DFT results

| crystal | symmetry | case | functional | remark | surface energy [J m-2] |
|---|---|---|---|---|---|
| Mg2Ni3Si Laves phase | - | (10-11) surface plane, no spin | r2SCAN+rVV10 | - | 2.10 |
| hP12-WB2 | P63/mmc | (10-12) surface | r2SCAN | - | 2.44 |
| NaCu5Br12 | P-1, triclinic | (1-11) surface plane | r2SCAN+rVV10 | - | 0.16 |
| Li3GdP2 | P-3m1, trigonal | (0001) surface plane | r2SCAN | - | 0.64 |
| CaCd4Te5 | P3m1, trigonal | (10-11) surface plane | r2SCAN+rVV10 | perhaps lowered by a distortion | 0.37 |
| TaPd5 | C2/m | (100) surface | r2SCAN | - | 1.77 |
| Cu3Au-type VIr3 | - | (111) surface plane | r2SCAN | - | 2.75 |
| Pd13B2 | P-1, triclinic | (1-10) surface plane | r2SCAN | - | 1.70 |